Simulation summary

A Zn atom (bonded to 3 O; 3.48 Å from the defect) at an O vacancy holding one H (charge +1; as H on metal; the missing O was bonded to 1 In and 3 Zn; nearest metals Zn at 2.0 Å, Zn at 2.1 Å, In at 2.4 Å, Zn at 2.8 Å and Zn at 3.4 Å) in amorphous In-Zn oxide (In:Zn = 1:3) was studied in HSE06 on r²SCAN geometries (remark: such values missed their lab check; a learned potential made the glass), where its C_Q (e²qQ/h) of ⁶⁷Zn equals 54.9 MHz.
Within HSE06 on r²SCAN geometries, a Zn atom (with a share of the trapped electrons; neighbours O at 1.98, 2.00 and 2.01 Å; nearest metal In at 2.58 Å; 1.82 Å from the defect) at an O vacancy (charge 0; the missing O was bonded to 2 In and 2 Zn; nearest metals In at 1.8 Å, Zn at 1.8 Å, Zn at 2.5 Å, In at 2.7 Å and Zn at 3.1 Å) in amorphous In-Zn-O with In:Zn = 1:2 (remark: such values missed their lab check; a learned potential made the glass) is found to have a C_Q (e²qQ/h) of ⁶⁷Zn of -12.1 MHz and an asymmetry parameter η of the electric field gradient tensor of 0.84.
A Zn atom (bonded to 4 O; to 5 O without the defect; 2.36 Å from the defect) at an O vacancy holding one H (charge -1; as H on metal; the missing O was bonded to 3 In and 1 Zn; nearest metals In at 2.0 Å, Zn at 2.4 Å, In at 2.4 Å, In at 2.5 Å and Zn at 2.9 Å) in amorphous In-Ga-Zn oxide (In:Ga:Zn = 2:1:3) was studied in HSE06 on r²SCAN geometries (remark: such values missed their lab check; a learned potential made the glass; metals trap two of the electrons, and in HSE06 such forms are almost never as stable as charge +1; includes a lasting rearrangement of the glass), where its C_Q (e²qQ/h) of ⁶⁷Zn equals -29.3 MHz.
A Zn atom (bonded to 4 O; 3.31 Å from the defect) at an O vacancy holding one H (charge -1; as H on metal; the missing O was bonded to 1 In and 3 Zn; nearest metals Zn at 1.7 Å, Zn at 1.9 Å, In at 2.1 Å, Zn at 2.6 Å and Zn at 2.9 Å) in amorphous In-Zn oxide (In:Zn = 1:5) was studied in HSE06 on r²SCAN geometries (remark: such values missed their lab check; a learned potential made the glass; it may ionize in a larger cell; metals trap two of the electrons, and in HSE06 such forms are almost never as stable as charge +1), where its C_Q (e²qQ/h) of ⁶⁷Zn equals -14.4 MHz.
Within LAK on r²SCAN geometries, a Zn atom (with a share of the trapped electrons; neighbours O at 1.92, 2.05 and 2.29 Å; nearest metal Ga at 2.33 Å; 4.18 Å from the defect) at interstitial H (charge -1; as a hydroxyl; nearest metals Zn at 2.4 Å, Zn at 2.4 Å, Zn at 2.5 Å, Zn at 2.6 Å and Ga at 2.7 Å) in amorphous Ga-Zn-O with Ga:Zn = 1:1 (remark: such values missed their lab check; a learned potential made the glass; metals trap two of the electrons; includes a lasting rearrangement of the glass) is found to have a C_Q (e²qQ/h) of ⁶⁷Zn of -30.0 MHz and an asymmetry parameter η of the electric field gradient tensor of 0.79.
Within DFT (r2SCAN), a Zn atom (bonded to 4 O; 2.51 Å from the defect) at an O vacancy holding two H (charge +2; as one H on metal and a hydroxyl; the missing O was bonded to 2 Ga and 2 Zn; nearest metals Ga at 1.9 Å, Zn at 1.9 Å, Ga at 2.4 Å, Zn at 2.5 Å and Zn at 3.3 Å) in amorphous Ga-Zn oxide (Ga:Zn = 2:1) (remark: such values missed their lab check; a learned potential made the glass) is found to have a C_Q (e²qQ/h) of ⁶⁷Zn of -20.8 MHz and an asymmetry parameter η of the electric field gradient tensor of 0.66.
A Zn atom (bonded to 3 O; to 4 O without the defect; 2.60 Å from the defect) at an O vacancy (charge 0; the missing O was bonded to 5 Zn; nearest metals Zn at 1.9 Å, Zn at 2.0 Å, Zn at 2.1 Å, Zn at 2.4 Å and Zn at 2.6 Å) in amorphous Ga-Zn-O with Ga:Zn = 1:5 was studied in LAK on r²SCAN geometries (remark: such values missed their lab check; a learned potential made the glass), where its C_Q (e²qQ/h) of ⁶⁷Zn equals 50.8 MHz.
A Zn atom (bonded to 4 O at 1.94 to 2.03 Å) in amorphous multicomponent oxide with In, Ga and Zn cations in a mole ratio of 1:3:6 (defect-free quenched configuration #8) was studied in r²SCAN with semicore states (remark: such values missed their lab check; a learned potential made the glass), where its C_Q (e²qQ/h) of ⁶⁷Zn equals 20.9 MHz.